Computed values

Formula  Space group  Functional  Result
ZnSi₃₄C₃₅  R3, rhombohedral  r²SCAN  lattice constant a 8.154 Å; lattice constant c 37.94 Å
Bi₂Sr₂O₇  Imma, orthorhombic  r²SCAN  lattice constant a 7.813 Å; lattice constant b 10.81 Å; lattice constant c 7.892 Å